DFT results

formula & symmetry & system & method & result \\
\hline
TiGeSi2O8 & Immm, No. 71 & - & r²SCAN & lattice constant a 5.593 Å; lattice constant b 6.121 Å; lattice constant c 6.199 Å \\
SrPd2Ge2 & I4/mmm, No. 139 & neutral Pd vacancy, 25-atom cell & RPBE & density of states within about 0.4 eV of the Fermi level 0.551 states/eV per atom \\